DFT results

[r²SCAN] trigonal CSiTaV (#164): V/N = 12 A^3/atom
[LDA] monoclinic ClI2Sc (#12): V/N = 33 A^3/atom
[PET-OMAD-S (machine-learned potential)] monoclinic Ni6Sc4TiV (#12), at 5 GPa: V/N = 14 A^3/atom
[GGA-PBEsol] monoclinic aluminum telluride (Al2Te3) (#9), at 1 GPa: V/N = 30 A^3/atom
[OFR2] MgScCu2 (Fm-3m), +2% biaxial strain in the (111) plane: V/N = 16 A^3/atom
[r²SCAN] rhombohedral ordered In0.8Al0.2As0.6Sb0.4 (#160), biaxial ε_∥ = +0.75%, (0001) plane: V/N = 30 A^3/atom
[r²SCAN] tetragonal LiNa2PSe4 (#82): V/N = 25 A^3/atom
[PET-MAD-S 1.6+D3(BJ) (machine-learned potential)] monoclinic ordered Mg0.5Zn0.5PbBr4 (#12), -4.5% [010] uniaxial strain: V/N = 30 A^3/atom